{"compound": "Ta5NbRu6", "space_group": "C2/m", "system": "at 6 GPa", "method": "DFT-PBEsol", "cell volume per atom [Å³/atom]": 15}
{"compound": "Pb2HfTiO6", "space_group": "Imm2", "method": "SevenNet-0 (machine-learned potential)", "cell volume per atom [Å³/atom]": 14}